Calculations on monoclinic CrMnB (C2/c) with DFT-r2SCAN yield a total magnetic moment per atom of 0.0 Bohr magnetons per atom.
With DFT-r2SCAN, we obtain for monoclinic Mg8PtSi2 (C2/m) an average net Bader charge per Mg atom of 1.46 e, an average net Bader charge per Pt atom of -4.96 e and an average net Bader charge per Si atom of -3.35 e.
Calculations on tetragonal TiVMoMn (P4mm) with DFT-r2SCAN yield a 3d orbital population per Mn atom (occupied states) of 5.7 and a Mn 3d-band center vs. EF (occupied states) of -2.35 eV.
With DFT-r2SCAN, we obtain for rhombohedral Sn4P3 (R-3m) a G of 41.0 GPa, an elastic modulus of 98.3 GPa, a ν of 0.20, a ρ of 5.78 g/cm3, a hydrostatic bulk modulus of 53.1 GPa and an A^U of 0.45. Experimentally, it has a density of 5.87 g/cm³ (As3Sn4 type, X-ray diffraction).
With DFT-r2SCAN, we obtain for cubic Fr2NaYbF6 (Fm-3m) a mean atoms-in-molecules (AIM) basin volume for Fr of 35.6 Å3, a mean atoms-in-molecules (AIM) basin volume for Na of 8.8 Å3, a mean atoms-in-molecules (AIM) basin volume for Yb of 11.9 Å3 and a mean atoms-in-molecules (AIM) basin volume for F of 16.1 Å3.
With r2SCAN+rVV10, we obtain for C7H7NO3 (P-1) an electron band mass of 3.90 m_0.
Calculations on tetragonal ScTa2Pt9 (P4/mmm) with DFT-r2SCAN yield an electronic density of states at the Fermi level N(EF) of 0.59 per eV per atom.
Calculations on monoclinic Sr2AuGaP (P21/m) with r2SCAN+rVV10 yield a bare conduction-electron plasma energy Ep of 2.63 eV, a lowest principal unscreened plasma frequency of 1.24 eV, a position of the lowest plasmon resonance of 11.00 eV, an opaque-surface solar absorptance α_sol of 59 %, a luminous transmittance T_lum for a 10 nm thin film of 46 % and a width of the hyperbolic frequency range of 0.40 eV.
Calculations on monoclinic SiTeSe (C2/m) with r2SCAN+rVV10 yield a D(EF) with spin-orbit interaction of 0.40 per eV per atom.
With DFT-r2SCAN, we obtain for tetragonal Fe4RuAl5 (P4/mmm) an E_form of -0.3 eV/atom.
With DFT-r2SCAN, we obtain for tetragonal YZrGa (I4/mmm) an electric field gradient (EFG) Vzz at yttrium nuclei of -2.05 ×10²¹ V/m², an EFG asymmetry parameter η at the Y site of 0.00, an electric field gradient (EFG) Vzz at zirconium nuclei of 9.50 ×10²¹ V/m², an EFG asymmetry parameter η at the Zr site of 0.67, a magnitude of CQ(Zr) of 40.4 MHz and a highest Zr NQR frequency of 11.3 MHz.
Calculations on triclinic RbTl2CeI8 (P-1) with r2SCAN+rVV10 yield a Ce-projected spin moment magnitude from a calculation with spin-orbit coupling of 0.34 Bohr magnetons and a total spin magnetic moment with spin-orbit coupling of 0.25 μB per formula unit.
Calculations on SrTa2N4 (Cmcm) with DFT-HSE06 yield a calculated Eg (direct) of 1.43 eV, a bandgap calculated with spin–orbit coupling (SOC) of 1.15 eV and a calculated minimum direct band gap with spin-orbit coupling of 1.43 eV.
Calculations on triclinic Mg4SnN4 (P-1) with r2SCAN shifted to the HSE06 gap yield a calculated absorption onset relative to the band gap of 0.08 eV, a photon energy at which the direct absorption coefficient reaches 10 μm⁻¹ of 3.22 eV, an α at 589 nm (direct transitions only) of 3.3 per μm and an ideal solar cell efficiency for a 0.5 μm thick absorber with direct absorption only of 25.4 %.
With r2SCAN+rVV10, we obtain for PdGa2I4Br2Cl2 (C2/m) a 4d orbital population per Pd atom (occupied states) of 9.1, an occupied Pd 4d band centre relative to the VBM of -1.68 eV, a 4s orbital population per Ga atom (occupied states) of 1.0, an occupied Ga 4s band centre relative to the VBM of -7.37 eV, a 4p orbital population per Ga atom (occupied states) of 1.6 and a 5p orbital population per I atom (occupied states) of 5.0.
With r2SCAN+rVV10, we obtain for orthorhombic Sr3Sb2O (Cmcm) a Sr 4d partial density of states at the Fermi level per eV per Sr atom of 0.051, a Sb 5s partial density of states at the Fermi level per eV per Sb atom of 0.016, a Sb 5p partial density of states at the Fermi level per eV per Sb atom of 0.35 and an O 2p partial density of states at the Fermi level per eV per O atom of 0.006.
Calculations on Cu4AgAu7 (P-1) with DFT-r2SCAN yield an average net Bader charge per Cu atom of 0.36 e, an average net Bader charge per Ag atom of 0.24 e and an average net Bader charge per Au atom of -0.24 e.
With DFT-r2SCAN, we obtain for Y3Ga5 (Cmcm) an average net Bader charge per Y atom of 1.57 e and an average net Bader charge per Ga atom of -0.94 e.
With DFT-r2SCAN, we obtain for tetragonal BaCuZnGe2 (I-4m2) an interband imaginary permittivity ε″ at 0.5 eV of 30, an interband imaginary permittivity ε″ at 0.75 eV of 14, an interband imaginary permittivity ε″ at 1 eV of 6.8, an interband imaginary permittivity ε″ at 1.25 eV of 15, an interband imaginary permittivity ε″ at 1.5 eV of 15 and an interband imaginary permittivity ε″ at 2 eV of 16.
With DFT-r2SCAN, we obtain for Ag3(AsO4)2 (P1) a minimum As–O interatomic distance of 1.65 angstrom and a minimum Ag–O interatomic distance of 2.10 angstrom.
Calculations on tetragonal Ca2ZnAl (P4/mmm) with DFT-r2SCAN yield an interband imaginary permittivity ε″ at 0.5 eV of 81, an interband imaginary permittivity ε″ at 0.75 eV of 29, an interband imaginary permittivity ε″ at 1 eV of 11, an interband imaginary permittivity ε″ at 1.25 eV of 7.6, an interband imaginary permittivity ε″ at 1.5 eV of 9.0 and an interband imaginary permittivity ε″ at 2 eV of 12.
With DFT-r2SCAN, we obtain for Ag3Mg2(PO4)3 (C2/c) a calculated E_gap of 0.1 eV.
With DFT-r2SCAN, we obtain for tetragonal TiRh2Cd (P4/mmm) a minimum Ti–Rh interatomic distance of 2.62 angstrom and a minimum Rh–Cd interatomic distance of 2.82 angstrom.
With DFT-r2SCAN, we obtain for Mo2CrFe3 (R-3m) a ρ × λ (worst axis) of 21.2 ×10⁻¹⁶ Ω m².